Q: What does r²SCAN+rVV10 give for RbBa2LaTe4 (P2/m)?
A: The dNN(La–Te) is 3.25 Å, the dNN(Ba–Te) is 3.41 Å and the dNN(Rb–Te) is 3.47 Å.

Q: What does DFT-r2SCAN give for Mg5AgAu4 (P4/mmm)?
A: The modulus of rigidity (G) is 33.5 GPa, the elastic modulus (E) is 89.1 GPa, the Poisson's ratio σ is 0.33, the density ρ is 9.60 g cm⁻³, the modulus of hydrostatic compression is 87.3 GPa and the AU is 2.4.